r2SCAN ΔSCF gives a Ti atom (bonded to 4 N at 2.04 to 2.14 Å and 1 O at 2.23 Å; 3.3 Å from the defect's centre; in the electrode's outer plane) at Al on N's site (2.4 Å into the monoclinic ZrO2(010) from the electrode's outer plane) in a stack of TiN(001)/m-ZrO2(010)/TiN(001) stack (remark: atoms' shifts narrowly missed their lab check; one small model of the interface; the stack has a lower, rebuilt form; includes a wider rearrangement of the stack; atoms move off their sites; the stack's own moments are left out) a Ti 2p BE shift vs. the same atom without the defect of -0.38 eV. r2SCAN ΔSCF predicts that the titanium–silicon complex (Ti_Zr–Si_Zr) in m-zirconium(IV) oxide (charge 0, atom: Ti with 7 O at 1.87 to 2.38 Å and 1 Si at 2.87 Å, part of the defect) (remark: such values missed their lab check, which had only other elements) has a Ti 2p binding energy minus that of titanium substituting for zirconium in charge state 0 of 0.03 eV, an initial-state Ti 2p binding-energy shift with respect to the Ti_Zr defect with charge 0 of 0.00 eV and a final-state component of the Ti 2p CLS (vs. Ti_Zr with q = 0) of 0.03 eV. PBEsol ΔSCF on r2SCAN geometries gives a titanium-for-tungsten substitution (Ti_W) in tungstenite (tungsten(IV) sulfide) [P63/mmc, No. 194] (2H polytype, at the measured lattice, charge 0, atom: Ti with 6 S at 2.40 Å, part of the defect) (remark: such values missed their lab check, which had only other elements; less sure, as charge may have moved towards the hole) a Ti 2p binding energy minus that of titanium substituting for tungsten in charge state -2 of 0.85 eV.